Calculated properties

HSE06-D3(BJ)//r2SCAN+rVV10 run on bare, siloxane-bridged (0001) surface of α-quartz SiO2, reaction SiH(NMe2)3 → SiH(NMe2)2* + NMe2* (dissociative adsorption), lateral cell size 1.44 nm² (remark: r2SCAN+rVV10 missed its lab check on barriers; another bond may react more easily; may be largely strain) finished: reverse barrier = 0.15 eV
rev-vdW-DF2 run on bare ruthenium (0001) substrate, band of the wag of H bonded to B and Ru (the lower in wavenumber of 2 such; one mode per cell) at the reacting site after the step BH3 → BH2* + H*, A_cell = 1.0 nm² (remark: not checked against measurements; the product may have lower forms) finished: infrared intensity (per cell, field normal to the surface) = 0.0 km/mol
hybrid DFT (HSE06) run on 1T-HfS2 (P-3m1, No. 164), K-on-Hf substitution (K_Hf) finished: transition level above valence band (+1/-1) = 0.74 eV, transition level below conduction band (+1/-1) = 1.13 eV
rev-vdW-DF2 run on reaction Ir(C2H4)2(Cp)* → Ir(C2H4)2* + (Cp)* on Ir(211) precovered with 7.7 CO per nm², lateral cell area: 1.82 nm² (remark: this method missed its lab check on clean surfaces' barriers; the barrier may be too high, as the path starts above the reactants' lowest state; DFT didn't follow the whole path) finished: activation barrier from the adsorbed reactant = 2.34 eV, energy of the transition state relative to the gas-phase reactant = 0.62 eV
rev-vdW-DF2 run on reaction Rh(C2H4)2(Cp)* → Rh(C2H4)(Cp)* + C2H4* on Rh(211) precovered with 1.7 (Cp) per nm², lateral cell area: 1.78 nm² (remark: this method missed its lab check on clean surfaces' barriers; the layer rearranges into a higher form than its reference, and a lower one may exist; the search may have missed a lower arrangement of the layer) finished: energy of the transition state relative to the gas-phase reactant = -2.66 eV
DFT (r2SCAN) run on fluorite PtAl2(110) under a thin melt-quenched Al2O3 layer, 51×10¹⁸ atoms/m² layer, arithmetic mean of 2 samples, lateral supercell area 148 Å² (remark: not checked against measurements; a learned potential made the layer) finished: fraction of reflected electrons that keep their in-plane wavevector = 0.30, fraction of electrons reflected into another band = 0.53
rev-vdW-DF2 run on bond-breaking step SiH(CH3)3* → Si(CH3)3* + H* on chlorine-precovered molybdenum (110), 8.0 Cl nm⁻², lateral cell area: 1.12 nm² (remark: the layer rearranges into a higher form than its reference, and a lower one may exist) finished: Si-H distance in the transition state (breaking bond) = 1.89 Å, magnitude of the transition state's imaginary frequency (rigid slab) = 313 cm-1, net Bader charge on the adsorbate in the transition state = -0.13 e, zero-point correction to the forward barrier = -0.05 eV
DFT (r2SCAN) run on an extra He atom in amorphous MoN, in one cell, at the highest saddle of the easiest endless path, with nearby atoms Mo 1.83, N 1.84, N 1.96, N 1.99, Mo 2.27 Å away (remark: a learned potential made the glass) finished: Bader charge of He = -0.06 e, rough partial volume of He = 8.9 Å³, change in the cell's magnetic moment on adding He = 1.12 μB, largest displacement of a host atom (one of Mo) = 1.05 Å
r2SCAN+rVV10 run on otherwise H-terminated Si(110), band of the twist of SiH2 bonded to Ge and Si (mixed with the rock of SiH3 bonded to Si; one mode per cell) at the reacting site after the step Si2H6(g) → Si2H5* + H* (at two bonded surface atoms (bare Si and bare Ge)), A_cell = 1.3 nm² (remark: not checked against measurements; the product may have lower forms) finished: infrared intensity (per cell, field normal to the surface) = 1.0 km/mol
DFT (LDA) run on 8 Zn_Ca in 16-formula-unit wurtzite CaO, single quasirandom configuration, fully relaxed at zero pressure (remark: not checked against measurements; the wurtzite cell's phonons weren't tested) finished: energy relative to the rock-salt phase = 44.5 meV per formula unit
HSE06 on r2SCAN+rVV10 geometries run on tetragonal (P42/nmc) Hf0.25Zr0.75O2:Ba with Ba at a cation-site fraction of 6.25% and compensating V_O at an O-site fraction of 3.12%, fully relaxed, single Zr23Hf7Ba2O62 SQS (remark: the same calculation in r2SCAN+rVV10 missed its lab check; the tetragonal cell is distorted, and is tetragonal only on average) finished: energy relative to the polar Pca21 phase = -1.3 meV per formula unit
r2SCAN+rVV10 run on single Cl atom adsorbed on monolayer 1T-ZrS2 finished: distance to the nearest S atom (at its lowest site) = 2.51 Å, height above the clean surface's outermost atom (at its lowest site) = 1.77 Å, Bader charge (at its lowest site) = -0.37 e, magnitude of its Hirshfeld spin moment (at its lowest site) = 0.38 μB
DFT (r2SCAN) run on P63mc phase of ZnO incorporating 2.6×10²¹ P atoms per cm³ in place of 6.25% of its Zn atoms, periodic charge-neutral dopants, lattice of the undoped crystal from r2SCAN, site point group m, no spin-orbit coupling (remark: not checked against measurements) finished: shift on doping of the lowest level into which the conduction band edge splits = -1.542 eV, spectral weight of the lowest level into which the conduction band edge splits = 11 %, shift on doping of the second-lowest level into which the conduction band edge splits = 0.564 eV, spectral weight of the second-lowest level into which the conduction band edge splits = 67 %
r2SCAN ΔSCF on r2SCAN+rVV10 geometries run on bare Ag(111) slab, surface Ag atom (bonded to 9 Ag, and to Cl of the adsorbate; level with the adsorbate-free surface's top heavy atom; one of 7 alike) beside the adsorbed product of the step MoCl5 → MoCl4* + Cl*, θ = 0.87 nm⁻² (remark: its lab check passed, but had no case like this; may be in another magnetic state; the product may have lower forms) finished: core-level Ag 3d5/2 binding energy (from the Fermi level, calibrated to one measured line) = 366.53 eV, core-level Ag 3d5/2 binding-energy shift (relative to the substrate's own line) = -1.78 eV, initial-state part of the Ag 3d5/2 shift (relative to the substrate's own line) = -0.33 eV, final-state (screening) part of the Ag 3d5/2 shift (relative to the substrate's own line) = -1.45 eV
PBEsol with a finer k-mesh on r2SCAN+rVV10 geometries run on MFM capacitor at V = 0 (film: Pca21 Hf0.5Zr0.5O2 (001), both electrodes: RuO2 (100) with O termination), 8 cation planes thick, ordered alloy, rutile RuO2 strained to fit the film, abrupt single-domain model, polarization counted from cubic fluorite, with 1/2 O added and 1/2 H added for each outermost cation at its top interface, at the bottom electrode (remark: the same calculation in r2SCAN+rVV10 missed its lab check; sensitive to spin; includes any change in the interface's bonding) finished: change in the electron barrier on polarization switching (pointing away from the electrode minus toward it) = 1.38 eV
r2SCAN on r2SCAN+rVV10 geometries run on a-InGaZnO4, reaction Ga-O + CH3OH → Ga-OCH3 + H-O of one molecule with one Ga-O bond, local geometry of one site picked for a low-energy final state: 1.84 Å bond from the attacked Ga (4 O ligands) to the leaving O (bound to 2 Ga and 1 Zn, angles to the bond 111° and 123°) (remark: barely checked against measurements; a learned potential made the glass; other bonds change too; probably about 0.2 eV too low, to judge by coupled cluster on molecules; the search is unsure in glasses with a metal; includes the molecule's move from another atom, where it may react more easily) finished: activation barrier (from the molecule's lowest state beside the bond) = 0.77 eV
HISS run on interstitial H in amorphous In2O3 (in cells of 150 atoms), mean value over the sites (remark: a learned potential made the glass; not checked against measurements; some of its traps are shallow in r2SCAN, and may ionise in a larger cell) finished: energy as a hydroxyl beside two trapped electrons less that as a hydride (charge -1) = -0.13 eV
HISS run on an O vacancy in amorphous In-Sn-Zn oxide (In:Sn:Zn = 1:1:1) (remark: a learned potential made the glass; not checked against measurements; only 9 of 24 sites gave a value; in r2SCAN it would probably ionise first at most sites; a larger cell would probably lower r2SCAN's barrier at most sites) finished: standard deviation over sites of the lowest single-hop barrier (charge 0, the vacancy moves) = 0.78 eV
r2SCAN+rVV10 run on adsorbed cobalt cluster of 5 atoms on clean α-MoO3(010), lowest-energy structure found, unreacted with the surface (remark: this method missed its lab check; an atom lies within the surface; the flat form isn't level; the reference is hcp Co, though this method puts fcc lower) finished: energy per atom relative to the bulk metal = 1.00 eV
DFT (r2SCAN) run on zinc-blende CdTe (F-43m), Ru on Cd's site, charge +2 (remark: such values missed their lab check, which had only other elements) finished: initial-state Te 3d binding-energy shift from the perfect crystal (one atom 2.5 Å from the defect's centre) = 1.15 eV, initial-state Te 3d binding-energy shift from the perfect crystal (mean over 3 atoms 2.6 Å from the defect's centre) = 1.14 eV, initial-state Cd 3d binding-energy shift from the perfect crystal (mean over 12 atoms 4.6 Å from the defect's centre) = 0.54 eV
r2SCAN+rVV10 run on amorphous HfO2 bearing 6.7 fluorine atoms per square nanometer, surface Hf atom (bonded to 5 O and F, and to Cl of the adsorbate; 3.3 Å below the adsorbate-free surface's top heavy atom) beside intact adsorbed AlMe2Cl, θ = 0.84 nm⁻² (remark: one small patch, and a learned potential made the glass; the surface is metastable, as it has a lower form) finished: shortest bond length Hf-O = 1.99 Å, longest bond length Hf-O = 2.56 Å, bond length Hf-F = 2.09 Å, bond length Hf-Cl (to the adsorbate) = 2.66 Å
PBEsol on HSE06 geometries run on ordered Hf0.5Zr0.5O2 (Pc, No. 7), defect pair of a La-on-Hf substitution and a F-on-O substitution (La_Hf–F_O), polar orthorhombic phase, Hf and Zr in alternate (001) planes, charge +1, spin 1/2, on the O site with 1 Hf and 2 Zr at a mean 2.11 Å, about C1 symmetry, nucleus: Zr with 7 O at 2.01 to 2.35 Å, 2.11 Å from the atom with the most spin (remark: a lower, rearranged state exists; the isotropic part is numerically unsure by about 3 MHz; the isotropic part lacks core polarization) finished: isotropic ⁹¹Zr hyperfine coupling a = 9.49 MHz
DFT (r2SCAN) run on an N dangling bond (backed by three Ga) with added F near the interface of SiO2 on the polar faces of GaN, 1.1 Å into the GaN from interface 2, the N face, (000-1), of GaN against SiO2 (remark: one site in one model; the site was built around H, so may be tight; a lower structure may be missing; the passivant doesn't stay bonded at the defect; the defect moves or rebonds away from this site; not checked against measurements) finished: binding energy (positive if bound) relative to interstitial F 4.9 Å into the GaN (Fermi level at the CBM of GaN) = 0.24 eV
r2SCAN+rVV10 run on initially bare monoclinic WO3(001), after replacing 0.9 O per nm² by 2 Cl each, 1.08 nm² cell (remark: from a provisional projection) finished: mean Cl-W ICOHP (added Cl bonded to 1 W) = -4.91 eV, mean Cl-W bond order ICOBI (added Cl bonded to 1 W) = 0.83
hybrid DFT (HSE06) run on Al2O3 on As-terminated In0.5Ga0.5As(001), added O atom (bonded to 1 As at 1.79 Å and 1 In at 2.08 Å with an angle of 125°; 1.5 Å into the In0.5Ga0.5As from the interface) at an As dangling bond (backed by one As, one Ga and one In) with O in place of the As (charge 0; 1.5 Å into the In0.5Ga0.5As from the interface) in a stack (remark: one small model of the interface; the alloy is an ordered stand-in) finished: intrinsic-atomic-orbital (IAO) charge of O (ground state) = -0.84 e
DFT (r2SCAN) run on IrAl (Pm-3m, No. 221), Zn diffusion via vacancies, on the Ir sublattice, in a pair with one Ir vacancy finished: Bader charge of Zn (in the lowest state) = -0.19 e, magnetic moment of Zn (in the lowest state) = 0 μB, relaxation volume (in the lowest state) = -4.3 Å³, shortest Zn-Al distance (in the lowest state) = 2.59 Å, shortest Zn-Ir distance (in the lowest state) = 2.92 Å
RPBE on rescaled r2SCAN geometries run on Re (P63/mmc), free-standing 0.63 nm thick (10-11) film, 6 atomic layers, both faces Re-terminated and cut 0.35 Å above the next layer, 300 K, current along [1-210] (remark: not checked against measurements) finished: ballistic conductance per width (Fermi level shifted by -0.2 eV) = 10.1 G₀/nm, ballistic conductance per width (Fermi level shifted by -0.1 eV) = 10.7 G₀/nm, ballistic conductance per width (Fermi level shifted by +0.1 eV) = 11.2 G₀/nm, ballistic conductance per width (Fermi level shifted by +0.2 eV) = 12.1 G₀/nm
binary-encounter-Bethe (BEB) theory on G0W0 levels//ωB97X-D3(BJ) run on gaseous Bi(SiH3)2, name: bis(silyl)bismuth (remark: not checked against measurements) finished: total electron-impact ionization cross section at 70 eV = 14.9 Å², total electron-impact ionization cross section at 100 eV = 13.5 Å², total electron-impact ionization cross section at 200 eV = 9.60 Å², total electron-impact ionization cross section at 500 eV = 5.19 Å², total electron-impact ionization cross section at 1000 eV = 3.04 Å²
hybrid DFT (HSE06) run on baddeleyite (ZrO2), defect pair of a Ta-on-Zr substitution and a Sc-on-Zr substitution (Ta_Zr–Sc_Zr), charge +1, spin 1/2, about C1 symmetry, nucleus: Ta with 7 O at 1.94 to 2.22 Å, part of the defect, 4.83 Å from the atom with the most spin finished: net spin on the atom (in its Voronoi cell) = 0.000 electrons
r2SCAN ΔSCF on r2SCAN+rVV10 geometries run on OH- and NH-covered beta-phase Si3N4(0001) (6.0 and 6.0 per nm², respectively), C atom (bonded to 3 H and C; C-C 1.54 Å) of intact adsorbed AlEt3, θ = 0.67 nm⁻² (remark: its lab check passed, but had no case like this; the surface is metastable, as it has a lower form) finished: core-level C 1s binding energy (from the vacuum level of the adsorbate-free surface, calibrated to one measured line) = 289.17 eV
r2SCAN on HSE06 geometries run on wurtzite GaN, defect pair of a P-on-N substitution and a Be-on-Ga substitution (P_N–Be_Ga), charge 0, spin 1/2, about Cs symmetry, nucleus: Ga with 3 N at 1.92 to 1.94 Å and 1 P at 2.24 Å, 2.24 Å from the atom with the most spin, mean of 2 alike (remark: the sign means little, as η is near 1) finished: quadrupole coupling eQVzz/h of ⁶⁹Ga = -6.26 MHz
DFT (r2SCAN) run on additional C atom in a-Ti42C17N41, in one cell, at the highest saddle of the easiest endless path, with nearby atoms N 2.03, Ti 2.05, Ti 2.08, Ti 2.10, Ti 2.21, N 2.27, Ti 2.30 Å away (remark: a learned potential made the glass) finished: imaginary vibrational frequency of C in the fixed host (lowest of three modes) = 177 cm⁻¹, vibrational frequency of C in the fixed host (middle of three modes) = 547 cm⁻¹, vibrational frequency of C in the fixed host (highest of three modes) = 651 cm⁻¹